Simulation summary

We ran AM05 on a (100)-oriented Pt2NiZn surface in I4/mmm, No. 139 (9.7 Å film) and found that its calculated band gap is 0.00 eV.

When a (10-10)-oriented La3PdSn3Ge2 surface in P-62m, No. 189 (19.8 Å film) is calculated with BEEF-vdW, the work function is 2.89 eV.

When Rb2TlP in Amm2, No. 38 is calculated with HSE, the calculated band gap is 0.75 eV.

When the neutral N interstitial (N_i) in TaW2 in I4/mmm, No. 139 (27-atom cell) is calculated with optB88-vdW, the density of states within about 0.4 eV of the Fermi level is 0.387 states/eV per atom.

When an In substitutional on Mo (InMo) in TaWMo2Se8 in Imm2, No. 44 (1 in 4) is calculated with LDA, the density of states within about 0.4 eV of the Fermi level is 0.565 states/eV per atom.

When a (110)-oriented Ti5RuFe4 surface in P4/mmm, No. 123 (4.2 Å film) is calculated with HSE, the density of states within about 0.2 eV of the Fermi level is 0.597 states/eV per atom.

We ran r²SCAN on the (111) surface of Pd2P in Fm-3m (19.6 Å film) and found that its mean distance to the nearest neighbour is 2.437 Å, its distance between the film's outermost nuclei is 17.58 Å and its shortest distance between two atoms is 2.394 Å.

We ran optPBE-vdW on Cs2UO4 in I4/mmm, No. 139 (remark: doubtful: it includes the strain energy of another functional's geometry) and found that its energy of formation is -2.88 eV/atom. As measured, Cs2UO4 (I4/mmm) has a formation enthalpy of -1928 kJ/mol (single crystal, 298.15 K, weighted average of three determinations, solution calorimetry).